Calculated properties

AsSe2 (space group No. 4) (temperature: 600, carriers: holes, doping: 19) was studied in DFT (r2SCAN), where its AMSET hole mobility along the second-best axis at 600 K equals 6 cm² V⁻¹ s⁻¹, its Fröhlich scattering fraction for holes in the impurity-free crystal at 600 K equals 90 %, its polar optical phonon scattering rate of holes in the pure crystal at 600 K equals 175.8 per ps, its μp from AMSET at 600 K and 10¹⁹ holes/cm³ equals 5 cm² V⁻¹ s⁻¹, its σ (p = 10¹⁹ cm⁻³, 600 K, AMSET) equals 8 S/cm and its AMSET best-axis power factor S²σ at optimal hole doping at 600 K equals 9.6 μW/(cm K²).
Within DFT (r2SCAN), nickel germanide (Ni5Ge) (space group No. 123) is found to have an atomic volume of 10.9 Å³ per atom.
Within r2SCAN, from the Fermi surface, anti-NiAs-type RhB is found to have a ⟨ωp⟩ of 4.84 eV.
Within r2SCAN+D4, Sb3TeSe2 (space group No. 164) is found to have a magnetic moment per atom of 0.00 μ_B/atom.